* SnSi$_7$C$_2$Ge$_6$ (R3m): PET-OMat-S (machine-learned potential) shear modulus (VRH average) 51.43 GPa, E$_{VRH}$ 127.0 GPa, elastic tensor component C$_{11}$ 146.2 GPa, elastic tensor component C$_{12}$ 47.80 GPa, elastic tensor component C$_{13}$ 36.73 GPa, elastic tensor component C$_{33}$ 185.3 GPa
* IrGa (Pnma), on the lattice of IrSi: SCAN near-Fermi-level density of states (DOS, window half-width ≈ 0.4 eV) 0.580 states/eV per atom
* Ru$_6$Cu$_2$IrCo$_6$ (Cm), -0.8% uniaxial strain along [001]: HISS (remark: not the ground state) theoretical E$_{gap}$ 0.00 eV
* Hf$_2$Ag$_2$ZnF$_{14}$ (C2/m), at 2.5 GPa: r²SCAN (remark: doubtful) hole conductivity effective mass (directional harmonic mean) 2.112 m_0
* strontium stannate (Imma), -1% biaxial strain in the (100) plane: HSE06 threshold energy for strong absorption (10 per micrometer) 5.117 eV, reflectivity at 589 nm 9.384 %, index of refraction at 589 nm 1.883, k (589 nm) 0.000, index of refraction at 193 nm 2.076, k (193 nm) 0.230
* Ti$_6$Al$_2$PN (C2/m): r²SCAN a 10.87 Å, unit-cell parameter b 3.212 Å, lattice parameter c 8.742 Å, density ρ 4.202 g/cm3, average nearest-neighbor distance ⟨d$_{NN}$⟩ 2.279 Å, cell angle beta (conventional cell) 91.20 deg
* rutile VO2 (P42/mnm), +1.5% uniaxial strain along [110], other dimensions held: r²SCAN magnetic moment per atom 0.33 Bohr magnetons per atom
* NaGeBiTe3 (P3m1), +1% uniaxial strain along [0001]: SCAN hole conductivity effective mass (directional harmonic mean) 0.438 m_0
* Ti2NbMoCo4Al4 (Cm): vdW-DF-C09 (remark: doubtful: it includes the strain energy of another functional's geometry) formation energy from the elements -0.34 eV per atom
* Na$_4$BaAs$_2$ (R$\bar{3}$m), +2% biaxial strain in the (10-10) plane: r²SCAN hole conductivity effective mass (directional harmonic mean) 0.363 m_0, elastic strain energy 3.736 meV atom⁻¹, mean in-plane stress σ$_∥$ (positive = tensile) 1.103 GPa
* M'-type lutetium tantalate: GGA-PBEsol theoretical minimum vertical band gap 4.318 eV
* andalusite (Al$_2$SiO$_5$): HSE06 theoretical E$_{gap}$ 6.83 eV; vs experimental value: band gap 9.2 eV (andalusite, 300 K, normal-incidence specular reflectance)